compound & symmetry & case & method & result \\
\hline
orthorhombic TiMoHf$_2$O$_8$ & C222, orthorhombic & - & optPBE-vdW & DOS near E$_F$ (about ±0.4 eV) 0.290 states/eV per atom; DOS spin polarization near E$_F$ 76.17 %; largest local spin magnetic moment μ$_{spin}$ 1.410 μ_B \\
NbRu2CoAl2 & Pmma & - & DFT-PBEsol & DOS near E$_F$ (about ±0.4 eV) 0.381 states/eV per atom; DOS spin polarization near E$_F$ -0.35 %; largest local spin magnetic moment μ$_{spin}$ 0.092 μ_B \\
Cu9Zn2 & C2/m & - & DFT-HSE06 & DOS near E$_F$ (about ±0.4 eV) 0.222 states/eV per atom \\
W$_3$MoCu$_2$Ru$_{10}$ & P4/mmm & - & DFT-PBEsol & DOS near E$_F$ (about ±0.4 eV) 0.924 states/eV per atom \\
FeCo3Si2 & C2/m & C2/m order with 47% unlike pairs & DFT-HSE06 & DOS near E$_F$ (about ±0.4 eV) 0.122 states/eV per atom; DOS spin polarization near E$_F$ 56.42 %; largest local spin magnetic moment μ$_{spin}$ 3.314 μ_B \\
TaW$_2$MoSe$_8$ & Imm2 & - & GFN1-xTB (tight binding) & DOS near E$_F$ (about ±0.4 eV) 0.487 states/eV per atom \\
Sc$_2$Pt$_2$Ge$_3$ & Cmcm & - & r2SCAN+rVV10 & DOS near E$_F$ (about ±0.4 eV) 0.376 states/eV per atom \\
iron digermanide & P4/mmm & spin-unpolarized & WC & DOS near E$_F$ (about ±0.4 eV) 0.580 states/eV per atom \\